DFT results

Within transition-state theory on r²SCAN+rVV10, the reaction Cl* + H* → HCl(g) (recombinative desorption) at neighbouring atoms of two dimers in one row (Si-Cl and Si-H) on otherwise H-terminated Si₀.₇₅Ge₀.₂₅(001)-(2×1) (2.41 nm² cell) (remark: this method missed its lab check on barriers; a lower path may exist; one random arrangement of the alloy; the saddle may be that of another motion) is found to have a log10 of the rate constant of crossing the barrier in s⁻¹ (400 °C) of -9.4, a log10 of the rate constant of crossing the barrier in s⁻¹ (600 °C) of -3.8, a log10 of the rate constant of crossing the barrier in s⁻¹ (800 °C) of -0.3 and a log10 of the rate constant of crossing the barrier in s⁻¹ (1000 °C) of 2.0.
Within r²SCAN ΔSCF, F on O's site in alpha-Al2O3 (R-3c) (charge +1, atom: Al with 5 O at 1.83 to 1.95 Å and 1 F at 1.94 Å, 1.9 Å from the defect) (remark: such values missed their lab check, which had only other elements) is found to have a core-level Al 2p binding-energy shift (relative to the perfect crystal) of 0.79 eV, an initial-state part of the Al 2p shift (relative to the perfect crystal) of 0.75 eV and a final-state (screening) part of the Al 2p shift (relative to the perfect crystal) of 0.04 eV.
A Zn atom (bonded to 4 O; 2.60 Å from the defect) at interstitial H (charge +1; as a hydroxyl; nearest metals Ga at 2.4 Å, Zn at 2.6 Å, Ga at 2.6 Å, Ga at 3.1 Å and Zn at 3.1 Å) in InGaZnO₄ with an amorphous structure was studied in r2SCAN (remark: not checked against measurements; a learned potential made the glass; without the cell's charged background, about 0.2 eV higher per unit of positive charge; with the core hole its sign may differ), where its initial-state Zn 1s binding-energy shift (relative to its element's mean in the defect-free film) equals 0.07 eV and its initial-state Zn 1s binding-energy shift (relative to the same atom without the defect) equals 0.17 eV.
the process MoO₂H₂(g) + e⁻ → Mo(O)H₂(g) + O⁺(g) + 2e⁻ was studied in B2GP-PLYP-D3(BJ)//ωB97X-D3(BJ) (remark: not checked against measurements), where its thermochemical threshold energy at 0 K equals 20.46 eV.
(cyclopentadienyl)tris(dimethylamido)hafnium adsorbed on a full inhibitor layer of acetic acid (bound by AcOH + NH2* → C2H3O2* + NH3; 4.3 per nm²), less one molecule per cell, on amorphous Si₃N₄ with 4.3×10¹⁴ cm⁻² NH₂ and 4.3×10¹⁴ cm⁻² NH (1.16 nm² cell) was studied in optB88-vdW//r²SCAN+rVV10 (remark: not checked against measurements; one patch of a glass that a learned potential made; the slab has a lower form), where its molecular adsorption energy (negative if bound) equals -1.15 eV.
a free-standing (100) film of 4 cation layers cut from antipolar orthorhombic (Pbca) ZrO2 (indexed on a 10.1 × 5.3 × 5.1 Å cell, bare) was studied in r²SCAN+rVV10 (remark: not checked against measurements), where its surface energy (mean of both faces) equals 2.1 J/m², its energy relative to the bulk monoclinic (P21/c) phase equals 901.4 meV per cation, its energy of the crystal that it was cut from relative to the bulk monoclinic (P21/c) phase equals 21.0 meV per cation and its magnitude of the difference between its faces' vacuum levels equals 0.00 eV.
Within r2SCAN, an O atom (bonded to 3 In and 1 Zn; 2.88 Å from the defect) at interstitial H (charge +1; as a hydroxyl; nearest metals In at 2.5 Å, In at 2.6 Å, In at 2.7 Å, In at 2.7 Å and In at 3.0 Å) in amorphous mixed oxide of indium, gallium and zinc in the atomic proportions 5:1:3 (remark: not checked against measurements; a learned potential made the glass; without the cell's charged background, about 0.2 eV higher per unit of positive charge; with the core hole its sign may differ) is found to have an initial-state O 1s binding-energy shift (relative to its element's mean in the defect-free film) of 0.19 eV and an initial-state O 1s binding-energy shift (relative to the same atom without the defect) of 0.06 eV.
Within r²SCAN+rVV10, the reaction H* + H* → H2(g) (recombinative desorption) at two neighbouring top atoms (Ga-H and Ga-H) on GaN(0001) surface with hydrogen adatoms (H on three top atoms in four, 1.05 nm² cell) (remark: this method missed its lab check on barriers) is found to have an activation barrier of 2.55 eV and a reverse barrier (from the adsorbed products) of 0.36 eV.
An O atom (neighbours Ga at 1.84 Å (which has 4 O), Ga at 1.87 Å (5 O), In at 2.22 Å (6 O)) in indium gallium oxide (amorphous, 3 In per 1 Ga) (defect-free, quenched sample 4, 1 eV broadening, energy scale calibrated to ZnO's measured peak) was studied in LAK with a full core hole on r²SCAN geometries (remark: not checked against measurements; a learned potential made the glass), where its peak cross-section of the O K-edge absorption (1st of 3 peaks) equals 0.97 Mb, its peak cross-section of the O K-edge absorption (2nd of 3 peaks) equals 0.90 Mb and its peak cross-section of the O K-edge absorption (3rd of 3 peaks) equals 0.78 Mb.
Within r2SCAN, an O atom (bonded to 1 Ga and 2 Zn at 1.83 to 1.95 Å) in amorphous mixed oxide of indium, gallium and zinc in the atomic proportions 2:1:3 (defect-free, quenched sample 1) (remark: such values missed their lab check; a learned potential made the glass) is found to have a quadrupole coupling C_Q of ¹⁷O of 3.70 MHz and a field-gradient asymmetry η of 0.84.
Within r²SCAN on HSE06 geometries, interstitial Si in α-quartz SiO2 (P3221) (charge +1, spin 1/2, about C1 symmetry, nucleus: O with 2 Si at 1.61 to 1.63 Å, part of the defect, 5.36 Å from the atom with the most spin) (remark: the state is in doubt) is found to have a quadrupole coupling eQVzz/h of ¹⁷O of -4.55 MHz and a net spin on the atom (in its Voronoi cell) of 0.000 electrons.
the aqueous conversion of GeCl(OH)₃ and H₂O into the GeCl(OH)₄⁻ anion and H⁺ was studied in ωB97M-V/SMD//B3LYP-D4 with no outer waters and a literature proton hydration energy (remark: this method missed its lab check; the method's mean absolute error on like measurements is 4.1 log units), where its pKa at 25 °C equals 2.8 and its standard Gibbs energy of reaction at 25 °C equals 15.9 kJ/mol.
the reaction MoOCl4* → MoOCl3* + Cl* on Si-terminated tetragonal MoSi2(112) precovered with 19.4 Mo per nm² (1.24 nm² cell) was studied in RPBE//rev-vdW-DF2 (remark: the surface itself rearranges; the layer rearranges into a lower form than its reference; an adsorbed state may be short-lived; it may split as it lands; the saddle has no imaginary mode on a rigid slab; an earlier saddle may be higher; the top lies below the separated reactants or products), where its activation barrier from the adsorbed reactant equals -0.09 eV.
Al(hfac)(CH3)2 adsorbed on Ru(0001) (hfac: hexafluoroacetylacetonate) was studied in optB88-vdW//rev-vdW-DF2 (remark: the same calculation in rev-vdW-DF2 missed its lab check on binding energies; some starts fell apart, so it may be short-lived), where its harmonic free energy of adsorption at 10 Pa (200 °C) equals -1.12 eV, its harmonic free energy of adsorption at 10 Pa (300 °C) equals -0.77 eV and its harmonic free energy of adsorption at 10 Pa (400 °C) equals -0.43 eV.
gaseous Pd(CO)⁻ (doublet, anion of: carbonylpalladium) was studied in ωB97X-D3(BJ), where its harmonic wavenumber (mode 1 of 4 in ascending order) equals 165 cm-1, its harmonic wavenumber (mode 2 of 4 in ascending order) equals 167 cm-1, its harmonic wavenumber (mode 3 of 4 in ascending order) equals 490 cm-1 and its harmonic wavenumber (mode 4 of 4 in ascending order) equals 2032 cm-1.
Within r²SCAN+rVV10//rev-vdW-DF2, IrCl₂ adsorbed on Si-terminated IrSi(011) (axes b < a < c) (remark: the same calculation in rev-vdW-DF2 missed its lab check) is found to have a formation energy (against Ir(s), HCl(g) and H2(g)) of -1.19 eV.
Within r²SCAN+rVV10, a Mo atom (bonded to 2 O and 2 Cl, and to N of the surface) of intact adsorbed MoO2Cl2 on AlN(0001), with NH2 on three in four of the top Al atoms and NH3 on the rest (coverage 1.00 per nm²) (remark: the slab has an unscreened polarization field) is found to have a bond length Mo-O of 1.69 Å, a shortest bond length Mo-Cl of 2.29 Å, a longest bond length Mo-Cl of 2.35 Å, a bond length Mo-N (to the surface) of 2.39 Å and a height above the adsorbate-free surface's top heavy atom of 2.5 Å.
the reaction CCO* → C2* + O* on Ir(211) was studied in r²SCAN+rVV10//rev-vdW-DF2 (remark: not checked against measurements), where its reaction energy (each species adsorbed separately) equals -0.51 eV.
Within rev-vdW-DF2 on r²SCAN+rVV10 geometries, one Ar atom in amorphous Ta2O5 (at one cell's lowest site, centred 3.22 Å from the nearest atom of the undisturbed glass, closest contact Ar to O 3.23 Å) (remark: not checked against measurements; a learned potential made the glass) is found to have a solution energy (from the free gas, negative if bound) of -0.27 eV.
Within a mean-field microkinetic model on RPBE//rev-vdW-DF2 (worse than guessing on published processes), thermal ALD of TaSi2 on Si-terminated TaSi2(10-12) from TaF5, then SiCl4, then H2 (doses: 10 Pa for 2 s then 100 Pa for 10 s then 100 Pa for 10 s, with 5 s purges) (remark: this model missed its lab check; some by-products' volatility is assumed; no growth of TaSi2; that may be false, as this functional puts deposition too far uphill) is found to have a net Si growth per cycle (100 °C) of 0.00 atoms/nm², a net Ta growth per cycle (100 °C) of 0.00 atoms/nm², a net Si growth per cycle (200 °C) of 0.00 atoms/nm², a net Ta growth per cycle (200 °C) of 0.00 atoms/nm², a net Si growth per cycle (300 °C) of 0.00 atoms/nm² and a net Ta growth per cycle (300 °C) of 0.00 atoms/nm².
the gas-phase reaction TeCl2 + NH3 → TeCl(NH2) + HCl was studied in PBE0-D3(BJ) (remark: not checked against measurements; the saddle lies below the separated products; the barrier from the reactants' complex may be much higher), where its activation enthalpy at 298 K (one step, from separated reactants) equals 8.5 kJ/mol and its activation entropy at 298 K and 1 bar (one step, from separated reactants) equals -151 J/(mol K).
H adatom on a freestanding 1T-phase SnSe₂ monolayer was studied in HSE06 (remark: a carrier spreads over the cell; such sites, shapes and spins missed their lab check), where its net spin moment (charge 0) equals 1 μB, its distance from the H atom to its nearest neighbour, Se (charge 0) equals 1.47 Å, its height of the H atom above the sheet's outer atomic plane (charge 0) equals 0.98 Å and its Bader charge of the H atom (charge 0) equals -0.03 e.
the gas-phase reaction GeF4(NCMe) → GeF4 + MeCN (NCMe: acetonitrile) was studied in PBE0-D3(BJ), where its Ge-N distance to the leaving ligand in the reactant equals 2.288 Å, its total Wiberg-Mayer bond order to the leaving ligand equals 0.27, its relaxed force constant of the bond that breaks equals 21 N/m, its Bader charge on the leaving ligand in the reactant equals 0.09 e and its electronic dissociation energy to unrelaxed fragments equals 72 kJ/mol.
the second transition state in the aqueous cleavage of the Si-O bond of Si(OH)2F-OSi(OH)3 (a cluster model of SiO2) by water (helped by H2PO4⁻) (3 further explicit waters, etchant at 1 mol/L, associative path; at this point: 2 H transfers) was studied in B3LYP-D4/C-PCM, where its Si-O distance (bond to the leaving group) equals 1.666 Å and its magnitude of the imaginary frequency equals 638 cm-1.